Simulation summary

At the r²SCAN level, the neutral Ba self-interstitial in Cu$_3$Pd$_2$Ba (P6/mmm) (supercell size: 36 atoms) shows a DOS near E$_F$ (about ±0.4 eV) of 0.306 states/eV per atom.
At the r²SCAN level, PtNiAl2 (I-4m2) shows a DOS near E$_F$ (about ±0.4 eV) of 0.253 states/eV per atom.
At the r2SCAN+SOC level, Sr replacing Ba in CuBa$_2$N$_2$ (I4/mmm) (1/10 substitution) shows a DOS near E$_F$ (about ±0.4 eV) of 0.591 states/eV per atom.
At the optB88-vdW level, Sc substituting for Pt (next to 3 Pt and 3 Te) in mitrofanovite Pt3Te4 (R-3m) (1 in 12) shows a DOS near E$_F$ (about ±0.4 eV) of 0.408 states/eV per atom.
At the HSEsol level, Yb5Sn3 (I4/mcm) shows a DOS near E$_F$ (about ±0.4 eV) of 0.617 states/eV per atom.
According to BEEF-vdW, NiHf$_4$Si (I422) has a DOS near E$_F$ (about ±0.4 eV) of 1.044 states/eV per atom.
According to mBEEF, Ga$_4$YSr (I$\bar{4}$m2) has a DOS near E$_F$ (about ±0.4 eV) of 0.532 states/eV per atom.
At the r2SCAN+rVV10 level, Sn$_7$CdO$_8$ (Pmm2) shows a DOS near E$_F$ (about ±0.4 eV) of 0.095 states/eV per atom.